DFT-PBEsol run on MnFeGaAs [P2₁] finished: net magnetic moment = 0.75 μB/atom